According to transition-state theory on optB88-vdW//r2SCAN+rVV10, the reaction C5H13O2Si* + H2O → C5H14O3Si + H* at a full inhibitor layer of trimethoxy(propyl)silane (bound by Si(nPr)(OMe)3 → SiC5H13O2* + CH2O* + ½ H2; 2.0 per nm²) on clean molybdenum (110) surface (supercell area 1.54 nm², p_gas = 10 Pa) (remark: r2SCAN+rVV10 missed its lab check on layers' densities and losses; a higher saddle may lie on the way; a lower path may exist; the loss may only thin the layer; with estimated vibrations) has a log10 of the net rate per site in s⁻¹, ignoring competing reactions (150 °C) of -16.8, a log10 of the net rate per site in s⁻¹, ignoring competing reactions (250 °C) of -13.3, a log10 of the net rate per site in s⁻¹, ignoring competing reactions (350 °C) of -10.9 and a log10 of the net rate per site in s⁻¹, ignoring competing reactions (450 °C) of -9.2.

According to DD-PBE0, F on O's site in amorphous InGaZnO4 (cooled at 3 K/ps) (at an O site originally bonded to Zn at 2.02 Å, In at 2.07 Å, Zn at 2.10 Å, In at 2.12 Å) (remark: a learned potential made the glass; not checked against measurements; one site in one model; the ion has left its site, so it's more like an interstitial near a neutral vacancy) has a transition level below conduction band (+1/-1) of -0.33 eV.

At the PBEsol level, wurtzite AlN containing 8.33 at.% scandium relative to total cations ((0001) film, εxx = εyy = +1%, single SQS cell (Al₄₄Sc₄N₄₈)) (remark: the same calculation in r2SCAN+rVV10 missed its lab check) shows an optical permittivity perpendicular to c of 4.79 and an optical permittivity along c of 5.03.

At the r2SCAN+rVV10 level, (cyclopentadienyl)tris(dimethylamido)hafnium adsorbed on a full inhibitor layer of 1,2,4-triazole (bound by triazole → C2H3N3*; 3.8 per nm²) on bare Ru(0001) (1.57 nm² cell) (remark: not checked against measurements) shows a molecular adsorption energy (negative if bound) of -0.98 eV.

According to RPBE on r2SCAN+rVV10 geometries, GaS monolayer, free-standing, with one top-side S point vacancy and one Rh atom (remark: not checked against measurements; leaving the opening costs more) has a barrier to pass through the sheet from its deepest site of 3.72 eV.

At the r2SCAN+rVV10 level, the reaction Ru(PhEt)(Et-chd·H)* + H2 → Ru(Et-chd·H)(H2)* + PhEt on O-Ru(PhEt)(Et-chd·H)* on a-SiO₂ (4.1 OH per nm²), formed by reaction of Ru(PhEt)(Et-chd) with O-H* (1.45 nm² surface unit cell) (remark: not checked against measurements; a lower path may exist; from a constrained structure, not a true saddle; one patch of a glass that a learned potential made; the precursor's own reaction is doubtful; the slab has a lower form) shows an activation barrier (from the adsorbed state) of 1.91 eV and a transition-state energy (relative to the separated reactants) of 1.84 eV.

At the PBE0-D3(BJ) on r2SCAN+rVV10 geometries level, the reaction Si-N + H2O → Si-OH + H-N of one molecule with one Si-N bond in silicon-rich amorphous SiN:H containing 13 at.% hydrogen (modeled as Si₅₂N₅₆H₁₆) (at one reaction site screened for a low transition-state energy, with a 1.78 Å bond, first shell of attacked Si: 3 N and 1 Si, of leaving N: 3 Si at 103° and 113° from that bond) (remark: the same calculation in r2SCAN+rVV10 missed its lab check on reaction energies; the glass is a bond-switching model) shows a reaction energy (from the free gas and the empty glass, negative if favourable) of -0.93 eV.

At the r2SCAN on r2SCAN+rVV10 geometries level, an unsupported (101̄0) nanosheet of 6 cation layers taken from the wurtzite polymorph of GaN (P6_3mc) (2×1 lateral supercell (A = 33 Å²), top and bottom surfaces each carrying 1 NH₃) (remark: not checked against measurements) shows a surface energy (mean of both faces, relative to the crystal and free NH3 at 0 K) of 0.88 J/m2, an energy relative to the bulk wurtzite (P63mc) phase and free NH3 at 0 K of 150.7 meV per cation and an energy change from the bare film (per NH3 taken up, negative if favorable) of -2.061 eV.